Calculated properties

formula & space group & functional & mean Bader charge (Cs) [e] & mean Bader charge (Sb) [e] & mean Bader charge (O) [e] \\
\hline
Cs$_3$SbO$_4$ & Pnma & r2SCAN+rVV10 & 0.85 & 2.71 & -1.32 \\